Simulation summary

4H-carborundum, Ti_Si–N_C complex, 4H structure, charge state +1, at the carbon site coordinated by 4 Si at 1.88 to 1.90 Å and the silicon site coordinated by 4 C at 1.88 to 1.89 Å by DFT (r2SCAN) (remark: such values missed their lab check) → initial-state Si 2p BE shift vs. the perfect crystal (avg. of 2 atoms, 3.3 Å from defect center) 0.41 eV, initial-state C 1s BE shift vs. the perfect crystal (avg. of 2 atoms, 3.6 Å from defect center) 0.46 eV, initial-state C 1s BE shift vs. the perfect crystal (avg. of 2 atoms, 3.8 Å from defect center) 0.41 eV
diamond cubic elemental silicon (#227), S_Si–Pt_Si complex, defect charge of -2 by DFT (r2SCAN) (remark: such values missed their lab check; one k-point can split like atoms by about 0.3 eV; the frozen core may make Si's shifts 10 to 20% too large) → initial-state Si 2p BE shift vs. pristine bulk (one atom at 4.4 Å from the defect center, lower-valued of 2 distinct environments there) -0.66 eV, initial-state Si 2p core-level shift (CLS, binding-energy scale) from pristine bulk for one atom in the shell 4.4 Å from the defect center, higher in value of the shell's 2 site classes -0.50 eV, ΔE_B(Si 2p) w.r.t. perfect bulk (initial-state approx., 1 atom, 4.5 Å from defect center) -0.53 eV, ΔE_B(Si 2p) w.r.t. perfect bulk (initial-state approx., 1 atom, 4.8 Å from defect center) -0.70 eV, ΔE_B(Si 2p) w.r.t. perfect bulk (initial-state approx., 1 atom, 4.9 Å from defect center) -0.70 eV
zinc-blende SiGe (F-43m), B on Si's site next to Sb on Si's site, an ordered alloy, charge 0 by DFT (r2SCAN) (remark: such values missed their lab check; one k-point can split like atoms by about 0.3 eV) → initial-state Si 2p BE shift vs. the perfect crystal (avg. of 4 atoms, 5.1 Å from defect center) -0.10 eV, ΔE_B(Si 2p) w.r.t. perfect bulk (initial-state approx., 1 atom, 5.8 Å from defect center) -0.12 eV, ΔE_B(Si 2p) w.r.t. perfect bulk (initial-state approx., 1 atom, 6.0 Å from defect center) 0.12 eV